Computed values

gaseous Cu(acac)(NH3), name: (acetylacetonato)(ammine)copper
functional: PBE0-D3(BJ)//ωB97X-D3(BJ)
remark: not checked against measurements; the ion is at best metastable; a dipole-bound anion wouldn't show in this basis
adiabatic electron affinity (the anion is in loosely held pieces): -0.51 eV

Si dangling bond (backed by two O and one Ge) near the interface of SiO2 on Ge(001), within non-crystalline SiO<sub>2</sub>, 1.1 Å from interface no. 2
functional: HISS
remark: one site in one model; one charge is only metastable; a nearby site is lower; a lower state of another sort isn't counted; the same calculation in HSE06 missed its lab check
transition level above valence band of Ge (+1/0): 1.34 eV
transition level above valence band of Ge (0/-1): 1.31 eV

gaseous AlMe2(hfac), name: (hexafluoroacetylacetonato)dimethylaluminium
functional: ωB97M-V//ωB97X-D3(BJ)
C 2p share of the extra electron's orbital in the relaxed anion: 64 %
O 2p share of the extra electron's orbital in the relaxed anion: 27 %
F 2p share of the extra electron's orbital in the relaxed anion: 5 %
share of the extra electron's orbital in the relaxed anion that lies outside the free atoms' occupied shells: 4 %
root-mean-square radius of the extra electron's orbital in the relaxed anion: 1.9 Å

a-InGaZnO<sub>4</sub>, O atom (neighbours Ga at 1.87 Å (which has 4 O), In at 2.16 Å (5 O), Zn at 2.26 Å (5 O), In at 2.34 Å (5 O); 2.39 Å from the defect) at an O vacancy (charge +2; the missing O was bonded to 3 In and 1 Zn; nearest metals Zn at 1.7 Å, In at 2.2 Å, In at 2.3 Å, Ga at 3.1 Å and Ga at 3.3 Å)
functional: HSE06 on r2SCAN geometries
remark: such values missed their lab check; a learned potential made the glass; includes a lasting rearrangement of the glass
quadrupole coupling C_Q of ¹⁷O: -3.47 MHz
field-gradient asymmetry η: 0.38

gaseous MoCpH, name: (cyclopentadienyl)hydridomolybdenum
functional: ωB97M-V without VV10//ωB97X-D3(BJ)
remark: not checked against measurements; a ground state's spin is unsure
mean static electronic polarizability: 14.2 Å³

the reaction Al(N(CH3)2)(Cp)* → Al(Cp)* + N(CH3)2* on Al/Sc-terminated Al3Sc(111)
functional: RPBE//rev-vdW-DF2
remark: this method puts whole depositions too far uphill
reaction energy (each species adsorbed separately): -0.09 eV

the gas-phase reaction AlH(CH3)F → Al(CH2)F + H2
functional: transition-state theory on ωB97M(2)//PBE0-D3(BJ) with Lindemann falloff
remark: the same calculation in ωB97M-V missed its lab check on main-group rates
log10 of the rate constant in s⁻¹ (300 °C, in 100 Pa of N2): -16.6

baddeleyite-type hafnium oxide, Zr on the Hf site, BTE-RTA at 300 K, neutral defect density of 1e20 cm^-3
functional: r2SCAN + T-matrix and Boltzmann transport
remark: this method missed its lab check; the host's anharmonic force constants fit less well than usual
phonon frequency (below which 50% of the heat is carried): 2.3 THz
phonon mean free path (below which 50% of the heat is carried): 42 nm

the reaction CHC(C)O* → CCO* + CH* on Rh(211) precovered with 16.9 O per nm², 1.07 nm² cell
functional: optB88-vdW//rev-vdW-DF2
remark: the same calculation in rev-vdW-DF2 missed its lab check on clean surfaces' barriers; the surface itself rearranges; an adsorbed state may be short-lived; the layer rearranges into a lower form than its reference; the layer has a lower arrangement that the search missed; the layer rearranges into a higher form than its reference, and a lower one may exist; may include a further rebuilding of the surface; the layer is metastable
reverse activation barrier from the separately adsorbed products: 1.23 eV

zirconium trialuminide (I4/mmm), H interstitial, Strukturbericht D0_23
functional: r2SCAN + defect scattering theory
remark: not checked against measurements
residual resistivity in the dilute limit (averaged over directions): 2.58 μΩ cm per at.%
residual resistivity in the dilute limit (along a): 1.60 μΩ cm per at.%
residual resistivity in the dilute limit (along c): 4.55 μΩ cm per at.%

cubic calcium fluoride, interstitial Na diffusion, path: the lowest for long-range travel, charge +1
functional: PBEsol
remark: not checked against measurements
lowest principal value of the saddle's elastic dipole less the ground state's orientation average (positive if it expands the crystal): 2.5 eV
middle principal value of the saddle's elastic dipole less the ground state's orientation average (positive if it expands the crystal): 3.8 eV
highest principal value of the saddle's elastic dipole less the ground state's orientation average (positive if it expands the crystal): 9.4 eV

gaseous RhH(OAc)2, name: bis(acetato)hydridorhodium
functional: binary-encounter-Bethe (BEB) theory on Hartree-Fock orbitals with an ωB97M-V threshold
remark: not checked against measurements; Hartree-Fock's electronic state may differ from DFT's
total electron-impact ionization cross section at 70 eV: 18.0 Å²
total electron-impact ionization cross section at 100 eV: 18.4 Å²
total electron-impact ionization cross section at 200 eV: 15.7 Å²
total electron-impact ionization cross section at 500 eV: 9.77 Å²
total electron-impact ionization cross section at 1000 eV: 6.07 Å²

copper (Fm-3m), interstitial F diffusion, path: the lowest for long-range travel
functional: r²SCAN
migration barrier: 0.20 eV

gaseous AlCl2(OtBu)⁺, doublet, cation of: (tert-butoxo)dichloroaluminium
functional: ωB97X-D3(BJ)
Al-Cl distance (center to ligand): 2.032 Å
Al-O distance: 1.785 Å
Cl-Al-Cl angle: 134 degrees
Cl-Al-O angle: 113 degrees

a-In<sub>2</sub>O<sub>3</sub>, O atom (of those within 4 Å) whose 1s level changes most at an O vacancy holding two H (charge 0)
functional: LAK ΔSCF on r2SCAN geometries
remark: not checked against measurements; a learned potential made the glass; some sites aren't minima in HSE06; some sites include a lasting rearrangement of the glass
core-level O 1s binding-energy shift (relative to its element's mean in the defect-free film, mean over 4 sites): -0.06 eV
core-level O 1s binding-energy shift (relative to its element's mean in the defect-free film, lowest of 4 sites): -0.34 eV
core-level O 1s binding-energy shift (relative to its element's mean in the defect-free film, highest of 4 sites): 0.25 eV
scatter (1σ) of the core-level O 1s binding-energy shift (over 4 sites): 0.25 eV

polar orthorhombic (Pca21) ZrO<sub>2</sub> with Gd on 6.25% of the cation sites and compensating vacancies on 1.56% of the O sites, (111) layer under equibiaxial strain of +1%, one Zr<sub>30</sub>Gd<sub>2</sub>O<sub>63</sub> special quasi-random cell, domain-wall-free switching with interchange of spacer and polar sublayers
functional: r²SCAN
remark: not checked against measurements
switching barrier: 16.1 meV per formula unit
energy of the reversed state relative to the start, with the dopants left in place: -0.2 meV per formula unit
spontaneous polarization (half the charge switched along c): 43.2 μC/cm²

amorphous 2:3:1 indium-gallium-zinc oxide, O atom (bonded to 1 Ga and 3 Zn; 3.22 Å from the defect) at an O vacancy holding one H (charge +1; as H on metal; the missing O was bonded to 1 In, 2 Ga and 1 Zn; nearest metals Ga at 2.0 Å, Ga at 2.2 Å, Zn at 2.2 Å, In at 2.6 Å and Ga at 2.9 Å)
functional: HSE06 on r2SCAN geometries
remark: such values missed their lab check; a learned potential made the glass; includes a lasting rearrangement of the glass
quadrupole coupling C_Q of ¹⁷O: -1.76 MHz

4-atom Au nucleus on a Ta(110) substrate, lowest-energy isomer identified, without surface reaction
functional: PBEsol
remark: the same calculation in r2SCAN+rVV10 missed its lab check
binding energy per atom against isolated adatoms (positive if bound): 0.01 eV
energy to detach one atom as an isolated adatom: 0.05 eV
energy per atom relative to the bulk metal: -0.86 eV
binding energy per atom against free atoms (positive if bound): 4.59 eV
energy to split into adsorbed clusters of 2 and 2 atoms: 0.12 eV

amorphous SiO2 with 4.1 OH per nm², Si atom (in C6H16NSi; bonded to 2 H and N, and to O of the surface) of reacted SiH3(NiPr2) (split into C6H16NSi (on O) and H (on Si)), coverage 0.69 per nm²
functional: r2SCAN ΔSCF on r2SCAN+rVV10 geometries
remark: not checked against measurements; one small patch, and a learned potential made the glass; the surface is metastable, as it has a lower form; other products may be lower
core-level Si 2p3/2 binding-energy shift (relative to Si bonded to 3 H and N in gaseous SiH3(NiPr2)): 1.10 eV
initial-state part of the Si 2p3/2 shift (relative to Si bonded to 3 H and N in gaseous SiH3(NiPr2)): 1.72 eV
final-state (screening) part of the Si 2p3/2 shift (relative to Si bonded to 3 H and N in gaseous SiH3(NiPr2)): -0.62 eV

gaseous CH3NC(CH3)CHCCH3
functional: ωB97M-V//ωB97X-D3(BJ)
remark: not checked against measurements
adiabatic electron affinity: 1.28 eV

gas-phase reaction SiF3(hfac) → SiF3 + hfac, hfac: hexafluoroacetylacetonato
functional: PBE0-D3(BJ)
shortest Si-O distance to the leaving ligand in the reactant: 1.699 Å
longest Si-O distance to the leaving ligand in the reactant: 2.020 Å
total Wiberg-Mayer bond order to the leaving ligand: 0.94
Bader charge on the leaving ligand in the reactant: -0.81 e
electronic dissociation energy to unrelaxed fragments: 518 kJ/mol

L21 GaNi<sub>2</sub>Sc, cell and coordinates from the r²SCAN meta-GGA
functional: r2SCAN + SOC
product ρλ of resistivity and mean free path (constant mean free path): 8.76 ×10⁻¹⁶ Ω m²

the second transition state in the aqueous cleavage of the Ge-N bond of Ge(OH)3-NH2 (a cluster model of the oxidised surface of a nitride of Ge) by HF, 3 further explicit waters, etchant at 1 mol/L, associative path; at this point: Ge-N breaks
functional: ωB97M-V/SMD//B3LYP-D4
remark: a structure keeps a stray imaginary mode
Ge-N Wiberg bond order (bond to the leaving group): 0.08
intrinsic atomic orbital charge on the central Ge: 1.81 e
intrinsic atomic orbital charge on the leaving N: -0.85 e

AlCl3 on the unhydrogenated diamond(100) (2×1) surface with symmetric C–C dimers, molecularly adsorbed at 0.99 per nm²
functional: r2SCAN+rVV10
remark: a lower magnetic state wasn't used; partly dissociated, with a bond stretched by over 18%
deformation energy of the surface: 1.01 eV
deformation energy of the adsorbate: 1.64 eV
interaction energy of the deformed adsorbate and surface: -4.93 eV
nonlocal dispersion term of the adsorption energy: -0.46 eV
zero-point energy change on adsorption: 0.03 eV
highest harmonic wavenumber of the adsorbate: 588 cm-1